Calculated properties

crystal  case  method  remark  energy of mixing from Sn3S2Se4 and Ge3S2Se4 as such sheets [meV/atom]
Sn2GeS2Se4  freestanding sheet  PBEsol  doubtful: the reference from which the result counts may be unsound  12.11